{"compound": "MoPt3Sb12", "space_group": "R-3", "method": "r²SCAN+rVV10", "ρ [g/cm³]": 8.51, "decomposition energy ΔEd (compound minus competing phases) [meV atom⁻¹]": 53, "cohesive energy per atom [eV atom⁻¹]": 3.87, "density of states at the Fermi level [per eV per atom]": 0.08}
{"compound": "Sc2Lu2C3", "space_group": "I2_13", "method": "HSE06 hybrid DFT", "computed Eg [eV]": 1.1}
{"compound": "BaTl4Te7", "space_group": "C2", "method": "r²SCAN+rVV10", "magnetic moment per atom [Bohr magnetons per atom]": 0.0}
{"compound": "CoAlB2O6", "space_group": "R-3", "method": "r²SCAN+U", "ρ [g/cm³]": 4.28, "decomposition energy ΔEd (compound minus competing phases) [meV atom⁻¹]": 30}